NaH (F-43m) by DFT-r2SCAN → piezoelectric d coefficient for hydrostatic loading 0.0 pC/N, max. piezoelectric shear coefficient d_shear 27.8 pC/N, maximum thickness-shear mode (TSM) coupling k² 17.3 %
RbCdZrF7 (Cmcm) by DFT-r2SCAN → magnetic moment 0.00 μB/atom
Cr2S3 (C2/m) by r²SCAN+rVV10 → magnetic moment 0.00 μB/atom
AuReO4 (C2/c) by DFT-r2SCAN → theoretical density 6.62 g/cm^3, energy relative to the most stable decomposition products 79 meV/atom, cohesive energy per atom 4.89 eV atom⁻¹
CaCu5 (P6/mmm) by DFT-PBEsol → ω_log 15.5 meV, λ⟨ω²⟩ 66 meV²
half-Heusler ZrIrSb by DFT-r2SCAN → E_f -1.11 eV atom⁻¹
LuUC2 (R-3m) by DFT-PBEsol → theoretical density 12.35 g/cm^3, DOS at E_F 0.67 per eV per atom
CsZrAu4 (P6/mmm) by DFT-r2SCAN → E_f -0.32 eV atom⁻¹
Nd2Ti3O9 (C2/m) by DFT-PBEsol (remark: without LO-TO splitting) → maximum zone-center phonon frequency (no LO-TO splitting) 929 cm^-1
HfNb4Mo (P-3m1) by DFT-r2SCAN → volume per atom 18.1 Å^3/atom
Pd2SbPo (P-6m2) by DFT-r2SCAN → width of the photon-energy range with indefinite permittivity 0.00 eV, metric chroma (C*) 3, L* value 86, color coordinate a* 2, b* (yellowness/blueness) 3, lowest plasma energy ħω_p over all polarisations 5.98 eV
LaZnSbO (P4/nmm) by r²SCAN with independent particles and r²SCAN's gap, where absorption reaches 1 per μm → photon energy at which the absorption coefficient reaches 1 μm⁻¹ 1.67 eV